Computed values

We ran DFT-HSE06 on In₂HgTe₂ (Ibam, No. 72) and found that its calculated electronic band gap is 0.00 eV.